Simulation summary

Task: estimate the r2SCAN + transition-state theory with a kT/h prefactor result for a regular Ge-Ge bond site in the near-interface region of Ge(001) with a nitrided GeO2 dielectric (1.1 Å into the Ge from interface 2, total charge +1, reaction: Ge-H-Ge → Ge-Ge + H on a nearby anion) (remark: one path at one site in one model; the products have a lower arrangement; not checked against measurements).
Answer: zero-point-corrected log10 of the reverse reaction rate in s⁻¹ at 125 °C -14.3 and zero-point-corrected log10 of the reverse reaction rate in s⁻¹ at 400 °C -3.0

Task: estimate the r2SCAN + transition-state theory with a kT/h prefactor result for Si_3≡Si• near SiO2 on Si0.75Ge0.25(001) strained to the Si lattice (0.8 Å into the Si0.75Ge0.25 from interface 2, total charge 0, reaction: Si• + H2O → Si-OH + H) (remark: one path at one site in one model; the bonds that change differ from those named; the released atom ends up bonded, not free; not checked against measurements).
Answer: zero-point-corrected log10 of the reverse reaction rate in s⁻¹ at 125 °C 1.8 and zero-point-corrected log10 of the reverse reaction rate in s⁻¹ at 400 °C 6.6

Q: What does RPBE + transition-state theory with a kT/h prefactor give for near-interface Si dangling bond (back bonds: 2 Si, 1 O) in SiO2 on Si(001) (1.2 Å into the Si from interface 1, total charge 0, reaction: Si• + H2S → Si-SH + H) (remark: one path at one site in one model; the bonds that change differ from those named; the released atom ends up bonded, not free; not checked against measurements)?
A: The zero-point-corrected log10 of the reverse reaction rate in s⁻¹ at 125 °C is 5.6 and the zero-point-corrected log10 of the reverse reaction rate in s⁻¹ at 400 °C is 8.8.

Q: What does HSE06 + transition-state theory with a kT/h prefactor give for normal Si-O bond near the interface of a-SiO2 on a-InGaZnO4 (0.1 Å into the amorphous InGaZnO4 from interface 2, total charge 0, reaction: Si-O + H2O → Si-OH + H-O) (remark: one path at one site in one model; the products have a lower arrangement; not checked against measurements)?
A: The zero-point-corrected log10 of the reverse reaction rate in s⁻¹ at 125 °C is 0.5 and the zero-point-corrected log10 of the reverse reaction rate in s⁻¹ at 400 °C is 5.8.